Calculated properties

amorphous Zr₀.₆Si₀.₃Ti₀.₁O₂ / r2SCAN+rVV10 (remark: a learned potential made the glass) / mass density: 4.357 g cm⁻³ / Young's modulus of elasticity: 113 GPa / ⟨CN_cation⟩: 5.56 / mean bond length: 2.002 Å / formation energy: -3.39 eV/atom
amorphous Fe₀.₇₇W₀.₀₈B₀.₁₅ / r2SCAN meta-GGA (remark: a learned potential made the glass) / mass density: 8.756 g cm⁻³ / average atomic coordination: 12.4 / mean bond length: 2.526 Å / formation energy: 0.115 eV/atom
amorphous Hf₀.₆₇Y₀.₃₃O₁.₈₃₅ / r2SCAN+rVV10 (remark: a learned potential made the glass) / mass density: 8.119 g cm⁻³ / Young's modulus of elasticity: 144 GPa / ⟨CN_cation⟩: 6.46 / mean bond length: 2.177 Å / formation energy: -3.79 eV/atom
amorphous Si40B30P30 oxide / r2SCAN+rVV10 (remark: a learned potential made the glass) / mass density: 2.270 g cm⁻³ / Young's modulus of elasticity: 53.3 GPa / ⟨CN_cation⟩: 3.81 / mean bond length: 1.535 Å / formation energy: -2.60 eV/atom
amorphous Si84Ba6Al5B5 oxynitride with 80% N / r2SCAN+rVV10 (remark: a learned potential made the glass) / mass density: 3.144 g cm⁻³ / Young's modulus of elasticity: 186 GPa / ⟨CN_cation⟩: 4.23 / mean bond length: 1.880 Å / formation energy: -1.43 eV/atom
amorphous Si71Li17Na12 oxide / r2SCAN+rVV10 (remark: a learned potential made the glass) / mass density: 2.308 g cm⁻³ / Young's modulus of elasticity: 60.9 GPa / ⟨CN_cation⟩: 4.06 / mean bond length: 1.807 Å / formation energy: -2.85 eV/atom
amorphous Si88Ba6Ge6 oxide / r2SCAN+rVV10 (remark: a learned potential made the glass) / mass density: 2.556 g cm⁻³ / Young's modulus of elasticity: 61.1 GPa / ⟨CN_cation⟩: 4.17 / mean bond length: 1.757 Å / formation energy: -2.92 eV/atom
amorphous Al69La20Mg11 oxide / r2SCAN+rVV10 (remark: a learned potential made the glass) / mass density: 3.975 g cm⁻³ / Young's modulus of elasticity: 114 GPa / ⟨CN_cation⟩: 5.02 / mean bond length: 2.029 Å / formation energy: -3.31 eV/atom